When a free-standing (-111) slab of monoclinic (P21/c) HfO<sub>2</sub> with 6 cation layers (bare, doped with 1 Ti for Hf per 44 Å² cell, dopants in the second cation layer) is calculated with PBEsol on r2SCAN+rVV10 geometries (remark: not checked against measurements), the dissolution energy of rutile TiO<sub>2</sub> with displaced host cations forming monoclinic HfO<sub>2</sub> is 0.297 eV per Ti and the change in vacuum-level offset upon doping (face nearer the dopants minus far face) is 0.04 eV.